Calculations on NiPdSi<sub>4</sub> in P4/mmm, tetragonal with GGA-PBEsol (remark: doubtful: the cell and its end members may not have kept one structure) yield an excess enthalpy over a mechanical mixture of Fm-3m NiSi<sub>2</sub> and Fm-3m PdSi<sub>2</sub> of 13.47 meV per atom.